| crystal | symmetry | system | functional | remark | highest optical phonon frequency at Γ [cm-1] |
|---|---|---|---|---|---|
| PbK4Te3 | I4/mcm, No. 140 | - | PET-OMAD-S (machine-learned potential) | without LO-TO splitting | 168 |
| TiZrSn2O6 | Pmm2, No. 25 | - | DFT (PBE) | without LO-TO splitting | 786 |
| Co3N4 | Fd-3m, No. 227 | - | DFT-LDA | without LO-TO splitting | 800 |
| WO2 (tungsten dioxide) | - | atomically thin sheet | DFT (PBE) | without LO-TO splitting | 700 |